Formula; Space group; System; Functional; Work function φ [eV]
PtPd₆Ag₂; No. 12; (100) slab, 16.6 Å thin film; r2SCAN; 4.70